DFT results

Q: What does HISS give for monoclinic RbKLiBi (P21/m)?
A: The longitudinal wave speed c_L in a polycrystal is 2.533 km s⁻¹, the isotropic aggregate V_S is 1.438 km s⁻¹ and the Θ_D (elastic) is 139.8 K.

Q: What does SevenNet-l3i5 (machine-learned potential) give for Lu6TeO12 (R-3)?
A: The cell volume per atom is 12.9 Å³ per atom.